Simulation summary

[HSE06 on r2SCAN+rVV10 geometries] rock-salt MgO with 1 Nb and 3 Li on Mg sites in a 16-formula-unit supercell, lowest-energy configuration found, zero stress, space group Fmm2 (remark: not checked against measurements): calculated band-gap energy = 4.67 eV
[HSE] tetragonal polymorph of HfO₂ (P42/nmc) with 6.25% of its cation sites taken by Sr and 6.25% by Mo, no applied stress, one SQS realization with cell contents Hf₂₈Sr₂Mo₂O₆₄ (remark: not checked against measurements; the tetragonal cell is distorted, and is tetragonal only on average): calculated band-gap energy (counting any defect levels) = 3.72 eV
[r²SCAN] calcium and hafnium co-doped GaN, hexagonal BN-like polymorph with planarity enforced, 8.33% and 8.33% of cation sites respectively, epitaxially strained to the (0001) plane of the wurtzite phase at 0% biaxial strain, single Ga₄₀Ca₄Hf₄N₄₈ SQS (remark: the same calculation in HSE06 missed its lab check): calculated band-gap energy (counting any defect levels) = 1.89 eV
[HSE06 on r2SCAN+rVV10 geometries] antiparallel AbC AccA stacking of a GaSe-prototype AlSe layer on a HfSe₂ layer, anion positions in capital letters, lowest plane first, strained to remove the lattice mismatch (remark: not checked against measurements): calculated band-gap energy = 1.26 eV